Computed values

Task: estimate the DFT-PBEsol result for ScTiRu6B [P4/nmm].
Answer: volume 13.6 Å³ per atom

Q: What does vdW-DF-cx give for orthorhombic SnTi3?
A: The volume is 17.6 Å³ per atom.

Task: estimate the PET-OMat-S (machine-learned potential) result for RuWO5 [Amm2] (+1.5% biaxial strain in the (100) plane).
Answer: volume 13.8 Å³ per atom

Q: What does MACE-MPA-0 (machine-learned potential) give for ZnFe3 [No. 225]?
A: The volume is 12.3 Å³ per atom.

Task: estimate the DFT-r2SCAN result for Li5PS [No. 123].
Answer: volume 14.0 Å³ per atom

Task: estimate the DFT (LDA) result for Pb2Cd2S2SeTe [No. 38].
Answer: volume 30.0 Å³ per atom

Q: What does PET-MAD-S 1.6 (machine-learned potential) give for GaZnAg2Pd4 [No. 123]?
A: The volume is 15.1 Å³ per atom.

Q: What does DFT-r2SCAN give for Cu2SiSe3 [No. 9]?
A: The volume is 20.7 Å³ per atom.

Task: estimate the DFT-r2SCAN result for Ni2PdPt2Co3 [No. 47] (+1.2% axial strain in the [001] direction).
Answer: volume 12.7 Å³ per atom

Task: estimate the DFT-PBEsol result for MoP2 [No. 12].
Answer: volume 14.3 Å³ per atom

Task: estimate the DFT-PBEsol result for K2SBr3F3 [Fmm2].
Answer: volume 25.2 Å³ per atom

Task: estimate the DFT-PBEsol result for In2Cd2O5 [No. 160].
Answer: volume 14.7 Å³ per atom

Task: estimate the DFT-PBEsol result for Cr2V2NbTa [No. 44].
Answer: volume 14.1 Å³ per atom

Task: estimate the rev-vdW-DF2 result for Y2AuMg [Fm-3m].
Answer: volume 24.3 Å³ per atom

Task: estimate the DFT-PBEsol result for ε1-Cu3Ge.
Answer: volume 12.3 Å³ per atom

Task: estimate the SevenNet-0 (machine-learned potential) result for Bi4Cd5Sr [No. 164] (-0.5% axial strain in the [11-20] direction) (remark: doubtful: the cells may differ in a second way, such as a distortion that only some of them made, so their differences needn't come from the stated change).
Answer: volume 32.6 Å³ per atom